trigonal BaScO6I (space group P312), lattice fixed to that of BaGdO6I / PBEsol / average nearest-neighbor distance 2.047 Å / mean Sc-site bond distance (CN = 6) 2.187 Å
InFe5S8 (space group C2/m) / vdW-DF2 / average DOS within approximately ±0.4 eV of the Fermi level 0.766 states/eV per atom / spin polarisation near the Fermi level -16.42 % / highest spin moment of any atom 0.866 μ_B